Simulation summary

- L12-ordered Au3Cu: HISS (remark: doubtful: the k-mesh, or the interpolation on it, may be too coarse) density of states within about 0.2 eV of the Fermi energy 0.272 states/eV per atom, average band velocity magnitude at EF 10.12 10⁵ m/s